First-principles data

amorphous InGaZnO4 of low density (5.24 g/cm³), O atom (bonded to 1 In, 1 Ga and 1 Zn; 2.95 Å from the defect) at an O vacancy (charge +2; the missing O was bonded to 2 Ga and 2 Zn; nearest metals Zn at 1.8 Å, Zn at 2.5 Å, Ga at 2.5 Å, Ga at 2.6 Å and Zn at 3.5 Å) by HSE06 on r²SCAN geometries (remark: such values missed their lab check; a learned potential made the glass; includes a lasting rearrangement of the glass) => quadrupole coupling C_Q of ¹⁷O 4.82 MHz
the gas-phase ion-pair formation e⁻ + Mo(NtBu)F2 → MoF2⁻ + NtBu⁺ (rearranged) + e⁻ by PBE0-D3(BJ)//ωB97X-D3(BJ) (remark: not checked against measurements; a ground state's spin is unsure) => thermochemical threshold energy at 0 K 9.31 eV
gas-phase dissociation Zr(MeCp)2Me → Zr(MeCp)2 + CH3 by PBE0-D3(BJ)//ωB97X-D3(BJ) (remark: not checked against measurements) => bond dissociation energy at 0 K 2.86 eV
slab model of the orthorhombic Pca21 HfO2 (111) surface (free-standing, 5 cation layers), polar axis c, 1×2 cell, with 1 × (OH⁻ added on the positive face and H⁺ added on the negative face) per 90 Å² cell by one-shot HSE06 on r²SCAN+rVV10 orbitals and geometries (remark: not checked against measurements; includes the effect of the field from its faces' net charge) => excess energy per surface area (mean of both faces, relative to the crystal and free H2O at 0 K) 1.131 J/m², energy relative to the bulk monoclinic (P21/c) phase and free H2O at 0 K 388.9 meV per cation, energy change from the bare film (per pair of charges put on the faces, taking up H2O, negative if favorable) -2.534 eV
3C-SiC (F-43m), vacancy-mediated N diffusion on the C sublattice, path: the lowest for long-range travel, charge +1 by DFT (PBEsol) (remark: a rival form or path lies close; not checked against measurements) => migration volume (positive if pressure raises the barrier) 1.3 Å³, slope of the migration barrier with tensile biaxial strain in the (001) plane (minimum over orientations) -201 meV/%, slope of the migration barrier with tensile biaxial strain in the (001) plane (maximum over orientations) 310 meV/%, slope of the migration barrier with tensile strain under uniaxial stress along [110] (minimum over orientations) -145 meV/%, slope of the migration barrier with tensile strain under uniaxial stress along [110] (maximum over orientations) 175 meV/%
a-In-Ga-O (cation ratio In:Ga = 1:2), O atom (bonded to 3 In and 1 Ga; 3.35 Å from the defect) at an O vacancy (charge +2; the missing O was bonded to 2 In and 2 Ga; nearest metals In at 2.1 Å, Ga at 2.4 Å, Ga at 2.5 Å, In at 2.5 Å and Ga at 3.6 Å) by HSE06 on r²SCAN geometries (remark: such values missed their lab check; a learned potential made the glass; the sign means little, as η is near 1) => quadrupole coupling C_Q of ¹⁷O 1.90 MHz
amorphous In-Ga-Zn oxide (In:Ga:Zn = 1:1:2), In atom (bonded to 6 O; to 5 O without the defect; 2.76 Å from the defect) at an O vacancy holding two H (charge +2; as one H on metal and a hydroxyl; the missing O was bonded to 2 In and 2 Zn; nearest metals In at 2.0 Å, Zn at 2.5 Å, In at 2.8 Å, Zn at 3.1 Å and Zn at 3.5 Å) by HSE06 on r²SCAN geometries (remark: such values missed their lab check, which had only other elements; a learned potential made the glass) => quadrupole coupling C_Q of ¹¹⁵In 268 MHz
F adatom on Cu(111) by rev-vdW-DF2 (remark: this method missed its lab check on binding energies) => harmonic free energy of adsorption at 10 Pa (200 °C) -3.07 eV, harmonic free energy of adsorption at 10 Pa (300 °C) -2.86 eV, harmonic free energy of adsorption at 10 Pa (400 °C) -2.66 eV
amorphous Al2O3 surface with 7.2 OH groups per nm², band of the O-H stretch of hydrogen-bonded OH bonded to two Al (one mode per cell), 1.1 nm² cell by r²SCAN+rVV10 (remark: one small patch, and a learned potential made the glass) => mean length of the stretching bonds 0.981 Å, Cartesian force constant between the bond's two atoms (along the bond) 40.9 eV/Å², hydrogen-bond length from H to O 1.88 Å
α-cristobalite SiO2(101) with 4.9 single silanols per nm², surface O atom (bonded to Si, and to Si of the adsorbate; 0.4 Å below the adsorbate-free surface's top heavy atom) beside the adsorbed product of the step O-H* + Si(nPr)(OMe)3 → O-Si(nPr)(OMe)2* + MeOH, coverage 0.61 per nm² by PBEsol ΔSCF on r²SCAN+rVV10 geometries (remark: its lab check passed, but had no case like this; the product may have lower forms) => core-level O 1s binding energy (from the vacuum level of the adsorbate-free surface, calibrated to one measured line) 537.96 eV, core-level O 1s binding-energy shift (relative to the substrate's own line) 0.02 eV
lead-doped Hf0.5Zr0.5O2 in the polar Pca2_1 phase, Pb on 3.12% of cation sites with compensating V_O on 1.56% of O sites, stress-free, one quasi-random Zr16Hf15PbO63 cell by DFT-LDA (remark: not checked against measurements) => Hill bulk modulus 215 GPa, Hill shear modulus 108 GPa
(2×1)-reconstructed Si(100) carrying one H on every dimer atom, etch step (*Ge)2(*GeH)SiF + HF(g) → (*Ge)(*GeH)SiF2 + *GeH (HF breaking the Si-Ge back bond; Ge in place of three of the site's Si neighbours), 1.18 nm² cell by HSE06-D3(BJ)//r²SCAN+rVV10 (remark: not checked against measurements) => adsorption energy before reaction (negative if bound) -0.31 eV, reaction energy (from the separated reactants to the product) -0.53 eV
Na adatom on free-standing monolayer 2H-MoSe2 by rev-vdW-DF2 (remark: depends on the cell's size; not checked against measurements) => binding energy of the free neutral atom to the sheet (positive if bound) 1.00 eV
SiH4 on TiN(111) terminated by a complete O layer in the following N positions, with H on one third of the O, coverage 1.08 per nm², intact by RPA@PBEsol//r²SCAN+rVV10 (remark: not checked against measurements; an idealized termination) => adsorption energy (negative if bound) -0.25 eV
isolated system of one neutral lithium atom and one neutral zinc atom, lowest electronic state found, classical scattering by the repulsive part of the potential, by centre-of-mass energy by scalar-relativistic r²SCAN (remark: not checked against measurements) => momentum-transfer cross section (at 100 eV) 1.58 Å², momentum-transfer cross section (at 300 eV) 0.791 Å², momentum-transfer cross section (at 1000 eV) 0.315 Å², momentum-transfer cross section (at 3000 eV) 0.122 Å²
gaseous Ir(allyl)(CO)2, name: (allyl)dicarbonyliridium by ωB97M-V//ωB97X-D3(BJ) => C 2p share of the extra electron's orbital in the relaxed anion 66 %, O 2p share of the extra electron's orbital in the relaxed anion 14 %, share of the extra electron's orbital in the relaxed anion that lies outside the free atoms' occupied shells 12 %, root-mean-square radius of the extra electron's orbital in the relaxed anion 2.4 Å
gas-phase dissociation TaCl4(acac)⁻ → TaCl3(acac) + Cl⁻, acac: acetylacetonato by ωB97M-V//ωB97X-D3(BJ) (remark: not checked against measurements) => dissociation energy at 0 K 2.51 eV
SiF3I adsorbate on the Ni/Si-terminated NiSi(111) facet by rev-vdW-DF2 (remark: this method missed its lab check) => adsorption energy (negative if bound) -0.40 eV, formation energy (against HF(g), SiH4(g), HI(g) and H2(g)) -4.82 eV
tantalum carbide (TaC) (Fm-3m), Cl at a vacancy trap on the C sublattice, Cl next to 6 Ta and 12 C, including the vacancy's formation, Cl taken from Cl2 gas, removed C referred to the pure element by r²SCAN+rVV10 on rescaled r²SCAN geometries (remark: not checked against measurements) => solution energy (without zero-point energy) 3.00 eV, solution energy (with zero-point energy from r2SCAN) 3.04 eV
conversion of adsorbed CH2 and adsorbed oxygen into adsorbed CH and adsorbed OH on Ir(211) by harmonic transition-state theory on r²SCAN+rVV10//rev-vdW-DF2 (remark: the same calculation in rev-vdW-DF2 missed its lab check on barriers) => log10 of the forward rate constant in s⁻¹ (200 °C, per site at unit coverages) -3.8, log10 of the forward rate constant in s⁻¹ (300 °C, per site at unit coverages) -0.9, log10 of the forward rate constant in s⁻¹ (400 °C, per site at unit coverages) 1.1, log10 of the backward rate constant in s⁻¹ (300 °C, per site at unit coverages) -2.3
H interstitial near the SiO2/Si(001) interface (model 2), 1.9 Å into the Si from interface 2, bonded to 2 Si at charge +1, bonded to 1 Si at charge -1 by HISS (remark: one site in one model; the same calculation in HSE06 missed its lab check) => transition level above valence band of Si (+1/0) 0.76 eV, transition level above valence band of Si (0/-1) 1.19 eV
stack of MoSe2, MoSe2 and WSe2 (bottom to top) in AbA BcB AbA stacking, sites lettered from the bottom, anions in capitals, strained to a common lattice by rev-vdW-DF2 with spin-orbit coupling (remark: not checked against measurements) => valence band maximum relative to the vacuum above (at K) -5.090 eV, share of the valence band maximum on layer 1 from the bottom 0.00 %, share of the valence band maximum on layer 2 from the bottom 0.00 %, share of the valence band maximum on layer 3 from the bottom 100 %, conduction band minimum relative to the vacuum above (at 0.56 of the way from Γ to K) -4.151 eV, share of the conduction band minimum on layer 1 from the bottom 41 %
SiH2 transfer from adsorbed cyclo[C(CH2CH3)(SiH2)CHCHCHCH] to the Si-terminated IrSi(011) surface (axes b < a < c) to leave adsorbed EtCp by rev-vdW-DF2 (remark: this method missed its lab check) => activation barrier from the adsorbed reactant 1.01 eV
titanium silicide (TiSi2) (Fddd), randomly distributed substitutional P on Si sites, 11.9 per 100 lattice sites, or 18% of the Si sites by DFT (PBEsol) => root-mean-square displacement of the atoms from their lattice sites 0.05 Å, largest principal strain against the perfect crystal at equal volume (in any cell, uncertain by up to 2 points) 0.4 %
SiH2Cl2* dissociation to SiHCl2* + H* over Si-terminated TiSi(210) (lattice constants b < c < a) by harmonic transition-state theory on optB88-vdW//rev-vdW-DF2 (remark: the same calculation in rev-vdW-DF2 missed its lab check on barriers; it probably has a faster way to split) => log10 of the forward rate constant in s⁻¹ (200 °C) 13.0, log10 of the forward rate constant in s⁻¹ (300 °C) 13.1, log10 of the forward rate constant in s⁻¹ (400 °C) 13.0, log10 of the backward rate constant in s⁻¹ (300 °C, per site at unit coverages) 11.0, log10 of the reaction probability per collision from the gas (300 °C) 0.0
amorphous In-Zn oxide (In:Zn = 1:1), O atom (bonded to 2 In and 2 Zn; 2.79 Å from the defect) at interstitial H (charge +1; as a hydroxyl; nearest metals Zn at 2.3 Å, Zn at 2.5 Å, In at 2.7 Å, Zn at 2.7 Å and In at 2.9 Å) by r2SCAN meta-GGA (remark: such values missed their lab check; a learned potential made the glass; includes a lasting rearrangement of the glass) => quadrupole coupling C_Q of ¹⁷O 2.96 MHz, field-gradient asymmetry η 0.42
an isolated pair of neutral B and Ba atoms, lowest electronic state found, relative to the separate atoms by scalar-relativistic r²SCAN (remark: not checked against measurements) => interaction energy (1.6 Å apart) 3.992 eV, interaction energy (1.8 Å apart) 0.754 eV, interaction energy (2 Å apart) -0.838 eV, interaction energy (2.2 Å apart) -1.804 eV
MoI2 on the (110) surface of molybdenum precovered with 6.2 oxygen atoms per nm², 1.12 nm² cell by r²SCAN+rVV10//rev-vdW-DF2 (remark: the same calculation in rev-vdW-DF2 missed its lab check on clean surfaces; the layer rearranges into a higher form than its reference, and a lower one may exist) => formation energy (against Mo(s), HI(g) and H2(g)) -3.10 eV
gaseous InMe2F, name: fluorodimethylindium by ωB97M-V//ωB97X-D3(BJ) (remark: not checked against measurements) => vertical ionization energy 10.01 eV, adiabatic ionization energy 9.10 eV, adiabatic electron affinity 0.63 eV, anion vertical detachment energy 1.51 eV
isolated system of one neutral antimony atom and one neutral cesium atom, lowest electronic state found, relative to the separate atoms by scalar-relativistic LDA (remark: not checked against measurements) => interaction energy (0.35 Å apart) 9993.1 eV, interaction energy (0.4 Å apart) 6997.8 eV, interaction energy (0.45 Å apart) 5020.7 eV, interaction energy (0.5 Å apart) 3701.2 eV, interaction energy (0.6 Å apart) 2058.6 eV, interaction energy (0.7 Å apart) 1226.8 eV
tetragonal (P42/nmc) ZrO2 with Ga on 6.25% of the cation sites and F on 3.12% of the anion sites, stress-free, one quasi-random Zr30Ga2O62F2 cell by HSE06 on r²SCAN+rVV10 geometries (remark: the same calculation in r2SCAN+rVV10 missed its lab check) => energy relative to the polar Pca21 phase 11.4 meV per formula unit
an isolated pair of neutral C and Ar atoms, lowest electronic state found, positive if the Ar end is positive by scalar-relativistic r²SCAN => dipole moment (0.8 Å apart) 1.93 D, dipole moment (0.9 Å apart) 2.50 D, dipole moment (1 Å apart) 3.08 D, dipole moment (1.1 Å apart) 3.57 D, dipole moment (1.2 Å apart) 3.90 D, dipole moment (1.3 Å apart) 4.04 D